{"formula": "cubic RuSi", "sg": "#221", "case": "gallium dopant on a silicon site", "xc": "RPBE on r²SCAN geometries", "remark": "not checked against measurements; may not be converged with the cell's size", "solution energy of Ga relative to bulk Ga and bulk Si [eV]": 0.29}
{"formula": "cubic Ni₃Si", "sg": "#221", "case": "lanthanum dopant on a nickel site", "xc": "RPBE on r²SCAN geometries", "remark": "not checked against measurements", "solution energy of La relative to bulk La and bulk Ni [eV]": 3.63}